Simulation summary

RPBE ΔSCF on r2SCAN+rVV10 geometries run on Ru(0001), with a quarter layer of O in hcp hollows (2×2), N atom (bonded to 2 C and Zr; one of 2 alike) of intact adsorbed ZrCp(NMe2)3, coverage 0.99 per nm² (remark: its lab check passed, but had no case like this; the hole is probably overscreened in this small cell) finished: EB(N 1s) (EF = 0, calibrated to one experimental line) = 397.67 eV
PBEsol at r2SCAN's lattice run on wurtzite gallium nitride (space group P6_3mc), Al_Ga–N_i, C1 geometry, q = -1 finished: N–N bond length at the defect = 1.475 angstrom, average Al–N bond length over 4 bonds to the defect Al = 1.910 angstrom
r2SCAN+rVV10 run on hydroxylated m-ZrO2(-111) surface (4.5 bridging OH/nm²), methoxo(methyl)bis(methylcyclopentadienyl)hafnium adsorbed, 1.33 nm² periodic slab model (remark: includes a rearrangement of the surface) finished: change in the cell's dipole moment on adsorption (positive if its positive end points outward) = 0.31 e Å, ZPE correction to E_ads = 0.12 eV, harmonic-limit adsorption entropy at 250 °C, 1 bar = -262 J/(mol K)
harmonic transition-state theory on RPBE//rev-vdW-DF2 run on the reaction H2* → 2 H* on Ir(111) precovered with 6.8 I per nm², 1.03 nm² cell (remark: an adsorbed state may be short-lived; getting through the layer probably has a higher barrier; no saddle was found on the path) finished: log10 k_fwd (s⁻¹) at 200 °C = 5.8, log10 k_fwd (s⁻¹) at 300 °C = 6.7, log10 k_fwd (s⁻¹) at 400 °C = 7.3
rev-vdW-DF2 run on monoclinic Mo8O23 (space group P2/c) (remark: its phonons are doubtful) finished: ω_max (no LO–TO splitting) = 994 cm-1, E_ZPE = 0.072 eV per atom, phonon entropy at 298 K per mole of formula units = 583.1 J/(mol K)
r²SCAN run on a-InGaO (In:Ga = 1:5), O atom (bonded to 3 Ga; 3.75 Å from the defect) at interstitial H (charge +1; as a hydroxyl; nearest metals Ga at 2.3 Å, Ga at 2.4 Å, Ga at 2.5 Å, Ga at 2.8 Å and Ga at 3.4 Å) (remark: not checked against measurements; a learned potential made the glass; includes a lasting rearrangement of the glass; without the cell's charged background, about 0.2 eV higher per unit of positive charge; with the core hole its sign may differ) finished: initial-state ΔBE(O 1s) vs. the O mean in the defect-free film = 0.83 eV, initial-state ΔBE(O 1s) vs. the same atom without the defect = 0.41 eV
scalar-relativistic Hartree-Fock run on neutral Be atom interacting with a neutral Al atom in vacuum, lowest potential curve found, separated-atom asymptote set to zero (remark: not checked against measurements) finished: interatomic potential at 2 Å = 0.308 eV, interatomic potential at 2.2 Å = -0.164 eV
rev-vdW-DF2 on r2SCAN+rVV10 geometries run on porous organosilicate glass (SiCOH) with two methyl groups to three Si (modelled as Si27C18O45H54), reaction Si-CH3 + HCl → Si-Cl + CH4 of one molecule with one Si-CH3 bond, at one 1.84 Å bond picked for a low transition state, with the attacked Si bonded to O at 1.62, O at 1.62, O at 1.63 and C at 1.84 Å, and the leaving C to 3 H and 1 Si at angles of 111°, 111° and 112° to the bond (remark: barely checked against measurements; the glass is a bond-switching model; probably about 0.2 eV too low, to judge by coupled cluster on molecules) finished: E(TS) − E(free molecule) − E(empty glass) = 1.46 eV, Ea (from the molecule's lowest state next to the bond) = 1.85 eV
transition-state theory on ωB97M-V//r2SCAN+rVV10 run on Si3N4(0001) (beta phase) with surface concentrations of 6.0 × 10¹⁴ F/cm² and 6.0 × 10¹⁴ NH/cm², ligand transfer F* + HCl → Cl* + HF, which hands Cl to a top Si atom (originally bonded to 3 N and 1 F), in-plane supercell area: 1.50 nm2 (remark: r2SCAN+rVV10 missed its lab check on barriers) finished: common logarithm of the reaction frequency per free site in s⁻¹ at 150 °C, gas supplied at 1 Torr = -21.5, common logarithm of the reaction frequency per free site in s⁻¹ at 250 °C, gas supplied at 1 Torr = -16.9, common logarithm of the reaction frequency per free site in s⁻¹ at 350 °C, gas supplied at 1 Torr = -13.8, log10 k_ads→TS (s⁻¹) at 150 °C, adsorbed state as reactant = -14.9, log10 k_ads→TS (s⁻¹) at 250 °C, adsorbed state as reactant = -9.8, log10 k_ads→TS (s⁻¹) at 350 °C, adsorbed state as reactant = -6.4
rev-vdW-DF2 run on the reaction HCO* → CH* + O* on Rh(111) precovered with 4.0 CHC per nm², 1.01 nm² cell (remark: this method missed its lab check on clean surfaces' barriers; the surface itself rearranges; counts from the reactant's rearranged layer) finished: reverse activation barrier from the separately adsorbed products = 1.85 eV, transition-state destabilisation relative to the clean surface, both energies referenced to the gas (positive = less stable) = 0.46 eV
HSE06 on r2SCAN geometries run on amorphous In-Zn oxide (In:Zn = 1:2), O atom (bonded to 1 In and 3 Zn; 3.45 Å from the defect) at an O vacancy (charge +2; the missing O was bonded to 1 In and 3 Zn; nearest metals In at 2.3 Å, Zn at 2.4 Å, Zn at 2.5 Å, Zn at 2.7 Å and Zn at 3.3 Å) (remark: such values missed their lab check; a learned potential made the glass) finished: ¹⁷O C_Q = -1.53 MHz
PBEsol on HSE06 geometries run on monoclinic hafnium oxide, C_O–C_O, charge -1, spin 1/2, on the O site with 4 Hf at a mean 2.20 Å and the O site with 3 Hf at a mean 2.08 Å, about C1 symmetry, nucleus: Hf with 6 O at 2.07 to 2.27 Å and 1 C at 2.35 Å, 3.7 Å from the atom with the most spin finished: net spin within the atom's Voronoi cell = 0.055 electrons